Calculated properties

[HSE06 on r2SCAN geometries] interstitial Ru in amorphous Ta3N5, charge state +4, E_F at midgap, averaged over the lowest-energy site of each cell (remark: not checked against measurements; a learned potential made the glass; the glass settled further in some cells): solution energy (against a free Ru atom) = -5.78 eV
[HSE06 (partly with r2SCAN force constants) + T-matrix and Boltzmann transport] beta-N4Si3 (P6_3/m), Fe_Si, 1 × 10^20 defects per cm^3, each with charge -2 and 4 unpaired electrons, no scattering by free carriers, mean over crystal directions (remark: the same calculation in r2SCAN missed its lab check on dopants that give free carriers; the defect's scattering is probably a little low; leaves out scattering by the defect's spin or reorientation; may not be converged in the phonon mesh; this method makes the pure crystal's conductivity far too high): lattice thermal conductivity at 300 K (free paths limited by boundaries to 20 nm) = 16.1 W/(m K), lattice thermal conductivity at 300 K (free paths limited by boundaries to 100 nm) = 27.6 W/(m K), lattice thermal conductivity at 300 K (free paths limited by boundaries to 1000 nm) = 43.5 W/(m K)
[rev-vdW-DF2 with HSE06 band edges] Si-I, C_Si, each chemical potential set to the energy per atom of the pure element (remark: not checked against measurements): formation energy with Fermi level in mid gap = 1.34 eV, most stable charge with Fermi level in mid gap = 0.00 e
[rev-vdW-DF2 with HSE06 band edges] monoclinic B4C (Cm), S_C, 2a site, 6-fold coordinated by B, average neighbour distance 1.74 Å, with elemental reservoirs (remark: not checked against measurements): formation energy with Fermi level in mid gap = 3.80 eV, most stable charge with Fermi level in mid gap = 0.00 e
[r2SCAN+rVV10] one Al atom on free-standing graphene with a 555-777 divacancy (remark: not checked against measurements): barrier to pass through the sheet from where it lands = 3.98 eV
[GGA-PBEsol] the coincidence interface of Si-terminated CoSi2(111) with Ru(0001), matched at 7:13 surface cells, rotated by 5.2°, Ru strained by 2% and 2% (remark: not checked against measurements; an idealized interface): work of cleaving inside the CoSi2, leaving its interfacial layer attached = 3.23 J/m²
[r2SCAN+rVV10//rev-vdW-DF2] NH2* + O* → NH* + OH* on Si-terminated NbSi2(10-12) (remark: not checked against measurements; the surface itself rearranges): reaction energy (each species adsorbed separately) = 0.46 eV
[r2SCAN+rVV10] t-phase ZrO2 (space group P42/nmc) with 3.12 cation% Ge and 3.12 cation% Ti, fully relaxed, single Zr30GeTiO64 SQS: effective coordination number of Ge = 4.0, mean bond length of Ge = 1.793 Å, effective coordination number of Zr = 6.5, mean bond length of Zr = 2.146 Å, effective coordination number of Ti = 4.5, mean bond length of Ti = 1.914 Å
[r2SCAN-D4//ωB97X-D3(BJ)] intermediate complex in the gas-phase protolytic reaction between MoO2Br2 and N2H4 forming MoO2(NH2NH)Br and HBr, multiplicity = 1, with the newly formed Mo-N bond, the pre-existing H-N bond and no other reacting bond (remark: not checked against measurements): enthalpy at 298 K relative to the separated reactants = -6.0 kJ/mol
[harmonic transition-state theory on rev-vdW-DF2] reaction CoCp(CO)2* → Co(cyclo[CCHCHCHCH])(CO)2* + H* on Co/Si-terminated CoSi(100) (remark: this method missed its lab check on barriers): log10 of the forward rate constant in s⁻¹ (200 °C) = 12.7, log10 of the forward rate constant in s⁻¹ (300 °C) = 12.7, log10 of the forward rate constant in s⁻¹ (400 °C) = 12.7, log10 of the backward rate constant in s⁻¹ (300 °C, per site at unit coverages) = 10.1, log10 of the reaction probability per collision from the gas (300 °C) = 0.0
[r²SCAN] monoclinic HfO2 (P21/c), Al on Hf's site next to F on O's site, charge 0, on the O site with 3 Hf at 2.04 to 2.14 Å, atom: Al with 5 O at 1.84 to 2.02 Å and 1 F at 2.36 Å, part of the defect: Bader charge of Al (ground state) = 2.52 e
[PBEsol on r2SCAN+rVV10 geometries] CoAl/Hf0.5Zr0.5O2/CoAl capacitor (polar Pca2_1 (001) film, (110) electrodes, short-circuited), t_FE = 8 cation layers, ordered alloy, CoAl (CsCl type) strained to match the FE, single domain, abrupt electrode/FE interfaces, P = 0 for cubic fluorite (remark: the same calculation in r2SCAN+rVV10 missed its lab check; the electrode is strained by up to 6.9%; sensitive to spin; includes any change in the interface's bonding): change in the electron barrier on polarization switching (pointing away from the electrode minus toward it) = -0.74 eV
[optB88-vdW//rev-vdW-DF2] reaction IrHCl2* + H* → IrCl2* + H2* on the Ir(111) surface (remark: this method puts whole depositions too far uphill; a bond is so stretched that an adsorbate may be little more than its pieces): reaction energy (each species adsorbed separately) = 0.98 eV
[ωB97M-V//r2SCAN+rVV10] SiO2(101) surface (α-cristobalite) bearing 4.9 OH/nm² as single silanols, reaction O-Si(OEt)3* + H2O → O-Si(OH)(OEt)2* + EtOH (co-reactant's ligand exchange; following O-H* + Si(OEt)4 → O-Si(OEt)3* + EtOH; the grafted Si is bonded to one O of the surface), surface cell area 1.63 nm² (remark: r2SCAN+rVV10 missed its lab check on barriers; a higher saddle may lie on the way; the saddle covers only part of the step): activation barrier (from the adsorbed state) = 1.43 eV, transition-state energy (relative to the separated reactants) = 0.76 eV, reverse barrier (from the adsorbed products) = 0.83 eV
[optB88-vdW//rev-vdW-DF2] Al(CH3)Br2 adsorbed on Al-terminated γ-TiAl(110) (remark: the same calculation in rev-vdW-DF2 missed its lab check; some starts fell apart, so it may be short-lived): adsorption energy (negative if bound) = -1.80 eV, formation energy (against Al(s), HBr(g), CH4(g) and H2(g)) = -3.55 eV
[HSE] beta-Ga2O3 (C2/m), Te_O, O site surrounded by 3 Ga atoms averaging 1.91 Å away, m_tot(q = +1) = 1 μB, m_tot(q = 0) = 0 μB (remark: one charge is never the lowest (negative U); the host also self-traps holes; such barriers missed their lab check, and real ones can be far lower): Marcus capture barrier (hole capture at charge 0) = 0.29 eV
[r2SCAN molecular dynamics] graphite(0001), one impact of a neutral 14 eV Ar atom, incident at 60° from the normal, on a line that passes 1.42 Å from C at the top and 1.17 Å from C at the top, slab at 0 K, depths below the host's highest atom, negative above it (remark: one trajectory, not a mean): kinetic energy of the slab (at 1.3 fs) = 0.00 eV, kinetic energy of the slab (at 9.2 fs) = 0.00 eV, kinetic energy of the slab (at 17.1 fs) = 0.01 eV, kinetic energy of the slab (at 25.1 fs) = 0.05 eV, kinetic energy of the slab (at 33.3 fs) = 0.17 eV, kinetic energy of the slab (at 42 fs) = 0.52 eV
[r2SCAN+rVV10] a free-standing (100) film of 6 cation layers cut from α-PbO2-type (Pbcn) SnO2, indexed on a 4.7 × 5.7 × 5.2 Å cell, bare (remark: not checked against measurements): surface energy (mean of both faces) = 2.15 J/m², energy relative to the bulk rutile (P42/mnm) phase = 710.8 meV per cation, energy of the crystal that it was cut from relative to the bulk rutile (P42/mnm) phase = 41.3 meV per cation, magnitude of the difference between its faces' vacuum levels = 0.00 eV
[GGA-PBEsol] perovskite compound BaTiO3, (001) film clamped to the lattice of SrMoO3, space group Cm, pseudocubic axes a ≤ b, single domain at 0 K and fixed strain (remark: the same calculation in r2SCAN+rVV10 missed its lab check; the cell is polar, so this may be a frozen ferroelectric's response): permittivity between fields of ±1 MV/cm (normal to the film) = 32.5, polarization induced by 1 MV/cm (normal to the film, in the stiffer sense) = 2.64 μC/cm², energy density stored at 1 MV/cm (normal to the film, in the stiffer sense) = 1.30 J/cm³
[r2SCAN-D4//PBE0-D3(BJ)] the gas-phase reaction W(PF3)6 → W(PF3)5 + PF3 (remark: this method missed its lab check): bond dissociation enthalpy at 298 K = 208.7 kJ/mol
[ωB97M-V without VV10//ωB97X-D3(BJ)] gaseous IrH(CO), name: carbonylhydridoiridium: dipole moment = 3.16 D
[r2SCAN-D4/SMD//B3LYP-D4] the aqueous oxidation of the Si-Si bond of SiH(GeH3)(SiH3)-SiH3 (a cluster model of SiGe) by H2O2, 3 further explicit waters, etchant at 1 mol/L, multistep oxidation (remark: this method missed its lab check; the change with temperature is unreliable): log10 of the Eyring rate per bond in s⁻¹ (80 °C, 1 mol/L of etchant) = -2.0
[r²SCAN] F on O's site in amorphous In-Zn oxide (In:Zn = 1:5), mean over sites, Fermi level at the conduction band minimum, against ½F2 and ½O2 (remark: a learned potential made the glass; not checked against measurements): formation energy (charge +1) = -1.37 eV
[r2SCAN ΔSCF on r2SCAN+rVV10 geometries] bare (110)-oriented molybdenum surface, surface Mo atom (bonded to H and 10 Mo, and to C of the adsorbate; level with the adsorbate-free surface's top heavy atom; one of 2 alike) beside the adsorbed product of the step C5H5* → C5H4* + H* (earlier: Cp is adsorbed alone), coverage 0.89 × 10¹⁴ cm⁻² (remark: its lab check passed, but had no case like this; the product may have lower forms): core-level Mo 3d5/2 binding energy (from the Fermi level, calibrated to one measured line) = 227.60 eV, core-level Mo 3d5/2 binding-energy shift (relative to the substrate's own line) = -0.30 eV, initial-state part of the Mo 3d5/2 shift (relative to the substrate's own line) = -0.17 eV, final-state (screening) part of the Mo 3d5/2 shift (relative to the substrate's own line) = -0.13 eV
[r²SCAN] cubic BN (F-43m), Hf_B, charge state +1: displacement of Hf from the lattice site = 0.01 Å
[r2SCAN+rVV10//rev-vdW-DF2] the reaction Al(CH3)2(Cp)* → Al(CH3)2* + (Cp)* on Al/Rh-terminated RhAl(110) (remark: this method puts whole depositions too far uphill): reaction energy (each species adsorbed separately) = 0.20 eV
[HSE06 on r2SCAN geometries] Ga-doped 4H-SiC (P6₃mc, 1.3×10²¹ cm⁻³, 2.78% of Si sites substituted), ordered array of neutral impurities on hexagonal (h) sites, 4 nearest-neighbor C, pure host's r2SCAN lattice, local symmetry 3m, spin-orbit coupling neglected (remark: this method missed its lab check; another form is close in energy, and other methods may prefer it): calculated change in the band gap on doping (between the host-like band edges) = -0.145 eV
[r2SCAN+rVV10] HF(ads) on surface-fluorinated wurtzite-structure ZnO(10-10) with 11.9 F per 100 Å², molecularly adsorbed at 0.75 per nm² (remark: not checked against measurements; the surface is metastable, as it has a lower form; at best metastable, as a reacted form is lower in r2SCAN+rVV10): adsorption energy (negative if bound) = -0.61 eV
[a collision-limit estimate on PBE0-D3(BJ)] gas-phase reaction SiF3Br → SiF2Br + F (remark: not checked against measurements): log10 of an upper bound on the high-pressure rate constant in s⁻¹ (200 °C) = -52.0, log10 of an upper bound on the high-pressure rate constant in s⁻¹ (300 °C) = -39.8, log10 of an upper bound on the high-pressure rate constant in s⁻¹ (400 °C) = -31.2
[r2SCAN+rVV10] vacancy-compensated ZrO2:Y (space group Pca21, 12.5 at.% Y on a cation basis, 3.12% of O sites empty, dopants filling neighboring cation planes ⊥ c in turn), relaxed lattice, Zr28Y4O62 simulation cell (remark: the polar phase is strongly distorted; linear only in small fields): mean static permittivity (at fixed strain) = 33.0, static permittivity along the long axis a (at fixed strain) = 22.4, static permittivity along b (at fixed strain) = 29.2, static permittivity along the polar axis c (at fixed strain) = 47.4
[LAK on r2SCAN geometries] a-In–Ga–Zn–O with cation ratio In:Ga:Zn = 4:2:3, O atom (bonded to 2 In, 1 Ga and 1 Zn; 3.40 Å from the defect) at interstitial H (charge -1; as H on metal; nearest metals In at 1.7 Å, In at 2.1 Å, Zn at 2.9 Å, Ga at 3.0 Å and In at 3.1 Å) (remark: such values missed their lab check; a learned potential made the glass; usually not the lowest form at this charge): quadrupole coupling C_Q of ¹⁷O = -2.25 MHz
[r²SCAN] alpha-quartz GeO2 (P3121), vacancy of O next to a vacancy of O, in its lowest form at each charge (remark: not checked against measurements): lowest principal value of the elastic dipole (positive if it expands the crystal) (charge 0) = -9.9 eV, middle principal value of the elastic dipole (positive if it expands the crystal) (charge 0) = -2.5 eV, highest principal value of the elastic dipole (positive if it expands the crystal) (charge 0) = -1.2 eV